Computed values

Task: estimate the transition-state theory on rev-vdW-DF2//r2SCAN+rVV10 result for the reaction Ru(dmbd)(CO)3 → Ru(dmbd)(CO)2* + CO (Ru(dmbd)(CO)3 = tricarbonyl(2,3-dimethylbutadiene)ruthenium) at a full inhibitor layer of butylphosphonic acid (bound by BuPO3H2 + OH* → PC4H10O3* + H2O; 3.4 per nm²), less one molecule per cell, on amorphous SiO2 film surface with an areal OH density of 4.1/nm² (1.45 nm² cell, gas at 10 Pa) (remark: not checked against measurements; a spectator ligand has slipped on or left its metal; from a constrained structure, not a true saddle; one patch of a glass that a learned potential made; the constraint may raise the top; the slab has a lower form; the true top may be higher; with estimated vibrations).
Answer: log₁₀ of the net reaction rate per surface site (s⁻¹) at 150 °C, side reactions ignored -30.3, log₁₀ of the net reaction rate per surface site (s⁻¹) at 250 °C, side reactions ignored -24.7 and log₁₀ of the net reaction rate per surface site (s⁻¹) at 350 °C, side reactions ignored -20.8

Task: estimate the transition-state theory on rev-vdW-DF2//r2SCAN+rVV10 result for the reaction BuCCH → C6H9* + H* (by C-H scission; BuCCH = 1-hexyne) on bare W(110) surface (1.13 nm² cell, gas at 10 Pa) (remark: this method missed its lab check on sticking probabilities; assumes that the H is carried off).
Answer: log₁₀ of the net reaction rate per surface site (s⁻¹) at 150 °C, side reactions ignored 1.6, log₁₀ of the net reaction rate per surface site (s⁻¹) at 250 °C, side reactions ignored 3.8, log₁₀ of the net reaction rate per surface site (s⁻¹) at 350 °C, side reactions ignored 4.3 and log₁₀ of the net reaction rate per surface site (s⁻¹) at 450 °C, side reactions ignored 4.3

Task: estimate the transition-state theory on HSE06-D3(BJ)//r2SCAN+rVV10 result for the reaction N-H* + MoO2(acac)2 → N-MoO(OH)(acac)2* (MoO2(acac)2 = bis(acetylacetonato)dioxomolybdenum) on amorphous Si3N4 with surface densities of 4.3 NH2 and 4.3 NH per nm² (2.33 nm² cell, gas at 10 Pa) (remark: r2SCAN+rVV10 missed its lab check on sticking probabilities; its edge-sharing tetrahedra may be unusually reactive; one patch of a glass that a learned potential made; the product can fall back, so it assumes a further step that takes 1 s; the slab has a lower form; with estimated vibrations).
Answer: log₁₀ of the net reaction rate per surface site (s⁻¹) at 150 °C, side reactions ignored -6.0, log₁₀ of the net reaction rate per surface site (s⁻¹) at 250 °C, side reactions ignored -7.8, log₁₀ of the net reaction rate per surface site (s⁻¹) at 350 °C, side reactions ignored -9.1 and log₁₀ of the net reaction rate per surface site (s⁻¹) at 450 °C, side reactions ignored -10.1

Q: What does transition-state theory on rev-vdW-DF2//r2SCAN+rVV10 give for the reaction [C6H6N]* + Ru(PhEt)(Et-chd) → [C6H6N]Ru(PhEt)* + Et-chd (Ru(PhEt)(Et-chd) = (1-ethyl-1,4-cyclohexadiene)(ethylbenzene)ruthenium) at a full inhibitor layer of aniline (bound by aniline → C6H6N* + ½ H2; 1.9 per nm²) on bare Ru(0001) surface (1.57 nm² cell, gas at 10 Pa) (remark: not checked against measurements; a spectator ligand has slipped on or left its metal; from a constrained structure, not a true saddle; the true top may be higher; with estimated vibrations)?
A: The log₁₀ of the net reaction rate per surface site (s⁻¹) at 150 °C, side reactions ignored is -8.7, the log₁₀ of the net reaction rate per surface site (s⁻¹) at 250 °C, side reactions ignored is -7.1 and the log₁₀ of the net reaction rate per surface site (s⁻¹) at 350 °C, side reactions ignored is -6.0.

Task: estimate the transition-state theory on r2SCAN+rVV10 result for the reaction C6H6O3P* + H* → PhPO3H2 at a full inhibitor layer of phenylphosphonic acid (bound by PhPO3H2 + OH* → PC6H6O3* + H2O; 3.6 per nm²) on amorphous Al2O3 film surface with an areal OH density of 7.2/nm² (1.11 nm² cell) (remark: this method missed its lab check on layers' densities and losses; one patch of a glass that a learned potential made; other bonds change too; the loss may only thin the layer; the saddle may be that of another motion; the slab has a lower form; with estimated vibrations).
Answer: log₁₀ of the net reaction rate per surface site (s⁻¹) at 150 °C, side reactions ignored -32.1, log₁₀ of the net reaction rate per surface site (s⁻¹) at 250 °C, side reactions ignored -22.5, log₁₀ of the net reaction rate per surface site (s⁻¹) at 350 °C, side reactions ignored -16.0 and log₁₀ of the net reaction rate per surface site (s⁻¹) at 450 °C, side reactions ignored -11.3